Calculated properties

At the transition-state theory on rev-vdW-DF2//r2SCAN+rVV10 level, the reaction Ni(CO)4 → Ni(CO)3* + CO (neutral ligand's displacement) on α-cristobalite SiO2(101) terminated by 4.9 non-geminal single silanol groups per nm² (in-plane supercell area 1.63 nm²) (remark: not checked against measurements) shows a log10 r (r in s⁻¹ per free site), from the gas phase at 1 Torr and 100 °C of -8.9, a log10 r (r in s⁻¹ per free site), from the gas phase at 1 Torr and 200 °C of -6.4, a log10 r (r in s⁻¹ per free site), from the gas phase at 1 Torr and 300 °C of -4.8, a log10 r (r in s⁻¹ per free site), from the gas phase at 1 Torr and 400 °C of -3.6, a log10[k(100 °C)/s⁻¹], starting from the adsorbed state of -1.7 and a log10[k(200 °C)/s⁻¹], starting from the adsorbed state of 1.6.